Simulation summary

DFT-HSE06 run on 4H-silicon carbide, magnesium on the silicon site neighboring antisite silicon on the carbon sublattice (Mg_{Si}–Si_{C}), 4H, charge -1, S = 1/2, quasi-cubic C and Si sites, approx. C_3v symmetry finished: net spin on all the C atoms = 0.32 electrons, net spin on all the Mg atoms = 0.08 electrons, net spin on all the Si atoms = 0.60 electrons